Calculated properties

crystal & space group & system & theory & calculated E_gap [eV] \\
\hline
Pb4CdS4Te & I4/m, No. 87 & - & HSE & 1.23 \\
Lu3ScSb4 & Pm-3m & +3% uniaxial strain along [111] & HSE & 0.00 \\
Cu2SiSe3 & Cc & +1.5% biaxial strain in the (100) plane & HSE & 1.32 \\
HfSnSe2Te2 & Cm, No. 8 & - & HISS & 0.00 \\